Mg1 Se6 Sn1 Zr2 in R3, start: r²SCAN, carriers: electrons by G0W0@r2SCAN, with spin-orbit coupling where it matters, at 300 K -> G0W0 electron density-of-states effective mass 3.15 mₑ
Hf1 Pd2 S6 in P-3m1 by G0W0@r2SCAN, with spin-orbit coupling where it matters, at 300 K -> G0W0 electron density-of-states effective mass 3.15 mₑ
Bi3 K8 O24 Ta5 in R3m, start: r²SCAN, carriers: electrons by G0W0@r2SCAN, with spin-orbit coupling where it matters, at 300 K -> G0W0 electron density-of-states effective mass 0.46 mₑ
Cd1 Ge1 S1 in Imm2, start: r²SCAN, carriers: electrons by G0W0@r2SCAN, with spin-orbit coupling where it matters, at 300 K -> G0W0 electron density-of-states effective mass 0.10 mₑ
Na1 P1 S2 Sc2 in P-3m1 by G0W0@r2SCAN, with spin-orbit coupling where it matters, at 300 K -> G0W0 electron density-of-states effective mass 1.41 mₑ
Al1 C1 O1 Sc1 in P3m1, start: r²SCAN, carriers: electrons by G0W0@r2SCAN, with spin-orbit coupling where it matters, at 300 K -> G0W0 electron density-of-states effective mass 2.02 mₑ